DFT results

With PBEsol at r²SCAN's lattice, we obtain for a Sn–C defect pair (Sn$_\text{Si}$–C$_\text{Si}$) in Si (q = 0, C3v) a mean distance from C to 3 Si neighbours (for the defect's C, 64-site cell, one k-point) of 1.980 Å.
Calculations on a C substitutional on N in beta-Si$_3$N$_4$ in P6$_3$/m, no. 176 (charge state -1, Cs symmetry) with RPBE at r²SCAN's lattice yield a mean distance from C to 3 Si neighbours (for the defect's C) of 1.738 Å.
Calculations on a C substitutional on N in sinoite (Si$_2$N$_2$O) (q = +1, point group C1) with RPBE at r²SCAN's lattice yield a mean distance from C to 3 Si neighbours (for the defect's C) of 1.836 Å.
With RPBE at r²SCAN's lattice, we obtain for a K–C defect pair (K$_\text{i}$–C$_\text{O}$) in α-quartz SiO$_2$ in P3$_2$21, no. 154 (q = 0, point group C1) a mean distance from C to 3 Si neighbours (for the defect's C) of 1.836 Å.